First-principles data

formula  symmetry  system  lab value  method  remark  result
(010)-oriented Fe3Al2Si3 surface  P-1  NM calculation  -  r2SCAN meta-GGA  -  workfunction 4.79 eV
PbSb2Te4  R-3m  temperature: 600, bands: hse06, carriers: electrons, doping: 19  -  perturbation theory (r²SCAN)  -  ε_∞ (AMSET input) 31.2
(221)-oriented Ni5GaAl2 surface  Cmmm  NM calculation  -  r2SCAN meta-GGA  -  specific surface energy 1.84 J/m2
(11-22)-oriented Nb2Co3Ga surface  P63/mmc  -  -  r2SCAN meta-GGA  -  specific surface energy 2.51 J/m2
(112)-oriented Hg2In5Te2 surface  Cmce  -  -  r²SCAN+rVV10  -  specific surface energy 0.45 J/m2
Ba2CaAs2  Ibam  (121) surface  -  r²SCAN+rVV10  -  specific surface energy 0.65 J/m2
AgCu2AsTe4  I-4  -  -  HSE06 hybrid DFT  -  calculated band gap 0.00 eV
CeMgAg  P-62m  -  -  r2SCAN meta-GGA  the magnetic order is undecided  largest site-resolved magnetic moment 1.13 μ_B; volume magnetization μ_0M 0.22 T; absolute spin polarisation at the Fermi level 21 %; energy by which FM order is favored over the best competing order 8 meV per magnetic atom
CNAS (Ca3Al3NbSi2O14)  -  temperature: 300, mass of: Ca, mass: 87.6  -  Boltzmann equation in r²SCAN, with Ca's mass set to 87.6  -  directionally averaged κ_L at room temperature from the r2SCAN phonon BTE with one element's mass altered 1.65 W/m·K; phonon thermal conductivity κ_ph in the highest-κ direction at room temperature, from the Boltzmann equation with r2SCAN and a modified mass for one element 1.86 W/m·K; r2SCAN BTE phonon thermal conductivity κ_ph in the direction of poorest heat conduction at room temperature, with one element assigned a different mass 1.54 W/m·K; κ_L,max/κ_L,min at room temperature (r²SCAN, BTE, mass of one element modified) 1.21; κ_lat (avg., isotopically pure, 300 K, r2SCAN-BTE, mass of one element modified) 1.66 W/m·K; mean fractional linewidth ⟨Γ/ω⟩ at room temperature from the phonon BTE (r2SCAN, one element assigned a different mass) 3.60 %
Ca3CdTe4  P-43m  -  -  r²SCAN+rVV10  -  density 3.73 g/cm³; formation energy ΔE_cp relative to the most competing phases 275 meV/atom; E_coh per atom 3.55 eV atom⁻¹
(100)-oriented B2 ZrRu surface  Pm-3m  -  -  r2SCAN meta-GGA  -  workfunction 3.34 eV
Sr2NiIr2  P4/mbm  -  -  Meep, on r²SCAN  -  image contrast of the mask's dense lines 93.8 %; mask-induced best-focus difference between two pitches 13.0 nm
SrCaP2  P-62m  -  -  r2SCAN meta-GGA  -  volume 26.4 Å^3/atom
ErCu2Ga2  P4/nmm  -  -  r2SCAN meta-GGA  -  volume 16.5 Å^3/atom
melilite-type Y2Be2SiO7  -  -  -  Boltzmann equation in r²SCAN  -  proportion of κ_L due to wave-like phonon tunnelling at room temperature (Boltzmann equation, r2SCAN) 7.66 %; κ_ph anisotropy ratio (max/min, 300 K, r2SCAN-BTE) 1.11; lowest directional κ_L at room temperature (r2SCAN, phonon BTE) 7.42 W/m·K; mean relative spectral width of the phonon modes at room temperature from Boltzmann transport theory at the r²SCAN level 1.57 %; r2SCAN direction-averaged lattice thermal conductivity κ_L at room temperature 7.69 W/m·K
Ag2HgSiTe4  I-42m  (001) surface  -  r²SCAN+rVV10  -  specific surface energy 0.34 J/m2
Zr8O3N  P2/m  (101) surface  -  r2SCAN meta-GGA  -  specific surface energy 1.97 J/m2
Y4Ti3SnO14  R-3m  -  -  HSE06 hybrid DFT  -  calculated min. direct gap 4.79 eV
brookite titanium dioxide  Pbca  gap: G0W0, wavelength: 589, thickness: 500  refractive index = 2.6 (brookite, at 500 nm), size of the birefringence = 0.117 (brookite, single crystal, at 589 nm)  an independent-particle absorption spectrum (r²SCAN, shifted to G0W0's gap)  -  calculated energy of the absorption threshold above the fundamental gap 0.40 eV; 589 nm refractive index 2.44; refractive-index anisotropy at 589 nm 0.090
Zn2TeS  P-4m2  -  -  DD-r²SCANH with spin-orbit coupling  -  difference between the lowest direct and fundamental band gaps (E_dir − E_g) in DD-r2SCANH 0.00 eV
chalcopyrite lithium indium telluride  I-42d  temperature: 300  -  Boltzmann equation in the hybrid HSE06  -  mean phonon thermal conductivity at room temperature from Boltzmann transport with the HSE06 hybrid functional 5.68 W/m·K; HSE06 Boltzmann-transport lattice thermal conductivity κ_l along the poorest-conducting direction at room temperature 4.97 W/m·K; max-to-min anisotropy ratio of the phonon thermal conductivity at room temperature from HSE06 BTE calculations 1.43; mode-averaged relative phonon linewidth ⟨Γ/ω⟩ (HSE06 + BTE, 300 K) 1.23 %; off-diagonal fraction κ_OD/κ_L at room temperature from phonon Boltzmann transport at the HSE06 level 1.23 %
CaLaFeSnO6  P21  -  -  r²SCAN+U  -  calculated band gap 2.62 eV
YZrNi2P2  P-3m1  spin-orbit: if heavy  -  phonons alone in r²SCAN, at 300 K  -  ρ_ph(300 K) 25.32 uOhm cm; r2SCAN electron mean free path at room temperature, including any spin-orbit correction 7.3 nm
CuV(PO4)2  P21/m  -  -  r²SCAN+U  -  volume 11.2 Å^3/atom
BaSn4O9  P321  -  -  HSE06 hybrid DFT  -  calculated min. direct gap 3.71 eV; density 5.57 g/cm³; formation energy ΔE_cp relative to the most competing phases 121 meV/atom
Ba3LaAu4  P4/mmm  (104) surface  -  r2SCAN meta-GGA  -  workfunction 2.47 eV
BaCu3O4  Cmmm  -  -  r2SCAN meta-GGA  -  bulk elastic modulus 88 GPa
Cs2PdAs2  Cmcm  (010) surface  -  r²SCAN+rVV10  -  specific surface energy 0.27 J/m2
(10-10)-oriented α-aluminum fluoride surface  -  -  -  r2SCAN meta-GGA  -  specific surface energy 1.09 J/m2
MgMnTe2  I-42d  temperature: 300  -  Boltzmann equation in PET-OMat, on a structure that the potential relaxed and DFT didn't  -  average κ_L at room temperature (MLIP, BTE) 10.46 W/m·K; lattice thermal conductivity along the most conductive direction at room temperature from the Boltzmann transport equation with a machine-learned potential 10.52 W/m·K; LTC in the most thermally resistive direction at room temperature from the phonon Boltzmann equation with MLIP force constants 10.43 W/m·K; anisotropy factor κ_lat(max)/κ_lat(min) at room temperature from the BTE with MLIP force constants 1.01; isotopically pure mean κ_L at room temperature (MLIP, BTE) 10.72 W/m·K; MLIP-predicted mean relative line width of the phonon modes at room temperature from the Peierls-Boltzmann equation 1.16 %
α-ZnP2O6  C2/c  -  -  Boltzmann equation in r²SCAN  -  proportion of κ_L due to wave-like phonon tunnelling at room temperature (Boltzmann equation, r2SCAN) 9.34 %; r2SCAN anisotropy ratio (max/min) of the lattice thermal conductivity κ_L at room temperature 3.24; minimum over directions of the r2SCAN lattice thermal conductivity (LTC) at room temperature 2.40 W/m·K; mode-averaged phonon linewidth normalized by frequency at room temperature with the r2SCAN meta-GGA 2.4 %; κ_l,avg (300 K, phonon BTE, r2SCAN) 4.25 W/m·K
Cr2F5  C2/c  -  -  r²SCAN+rVV10  -  density 3.81 g/cm³; formation energy ΔE_cp relative to the most competing phases 38 meV/atom; E_coh per atom 4.65 eV atom⁻¹